| Crystal | Space group | Theory | Remark | Undoped Seebeck coefficient with scattering by density of states (600 K) [μV/K] |
|---|---|---|---|---|
| Ba2Cu2O5 (barium copper oxide) | Pna21 | r2SCAN + SOC | The undoped crystal's own electrons and holes change the coefficient by 10 μV/K or more up to 10¹⁹ per cm³ at 900 K, and the second set's often at heavier doping and lower temperature too. Those values, of which some even have their sign reversed, hang on the gap, and on giving electrons and holes the same relaxation time. r2SCAN usually makes a gap too narrow; The holes are so heavy that they may hop rather than move in bands, which the calculation assumes | -960 |
| Sc2S3 | Fddd | r2SCAN + SOC | - | -284 |